* RbLiPbO3 (P21/m, monoclinic): r2SCAN shifted to the HSE06 gap refractive index at 589 nm (at 27° from a) 1.90, refractive index at 589 nm (along b) 2.03, refractive index at 589 nm (at 47° from c) 2.06